Q: What does DFT (PBEsol) give for SbAgSn2Al2 (P-6m2) (remark: doubtful)?
A: The DOS within ~0.2 eV of EF is 0.346 states/eV per atom.

Experimentally, unstrained MnSi (cubic B20, P213) has an ordered moment of 0.4 μB (for Mn, helimagnetic ordered state).
Q: What does DFT (PBEsol) give for B20 MnSi (P213, cubic) ((001) in-plane biaxial strain of -2.4%, no out-of-plane cell relaxation)?
A: The DOS within ~0.2 eV of EF is 0.758 states/eV per atom, the spin polarization near EF is -19.61 %, the highest spin magnetic moment among all atomic sites is 0.802 Bohr magnetons and the average in-plane stress (σxx + σyy)/2 (tensile > 0) is -14.48 GPa.

Task: estimate the DFT (PBE) result for Pd6Ge2Si (P-6, hexagonal).
Answer: DOS within ~0.2 eV of EF 0.225 states/eV per atom

Q: What does DFT (r2SCAN) give for W (Fm-3m, cubic)?
A: The DOS within ~0.2 eV of EF is 1.222 states/eV per atom and the mean Fermi velocity ⟨vF⟩ is 4.835 10⁵ m/s.

Q: What does DFT (r2SCAN) give for Al4N3Sb (P3m1, trigonal) (at a pressure of 2 GPa)?
A: The DOS within ~0.2 eV of EF is 0.132 states/eV per atom.

Task: estimate the r²SCAN+rVV10 result for LaIrGe3 (I4mm, tetragonal).
Answer: DOS within ~0.2 eV of EF 0.287 states/eV per atom

Task: estimate the DFT (LDA) result for Th2BiN2 (I4/mmm) (at 1 GPa).
Answer: DOS within ~0.2 eV of EF 0.170 states/eV per atom

Task: estimate the MS2 result for RuCu (R-3m).
Answer: DOS within ~0.2 eV of EF 1.063 states/eV per atom and mean Fermi velocity ⟨vF⟩ 4.123 10⁵ m/s